compound  space group  system  functional  remark  result
W10O29  P2/m  +1.2% shear strain between [001] and [010]  r2SCAN  doubtful: the result may have an error that comes from the set-up or the analysis  longest O–neighbour distance in the first coordination sphere 2.229 Å
AgS2TaO7  Cmcm, orthorhombic  -  r²SCAN+D3(BJ)  -  longest O–neighbour distance in the first coordination sphere 1.930 Å
Bi2GeO5  Cmc21, orthorhombic  [010] axis strained uniaxially by -3.6%  r2SCAN  -  longest O–neighbour distance in the first coordination sphere 2.774 Å; mean ε_trans 0.961 %
CaSc2O4  Pnma  at 10 GPa  r2SCAN  -  longest O–neighbour distance in the first coordination sphere 2.383 Å; volumetric change -5.649 %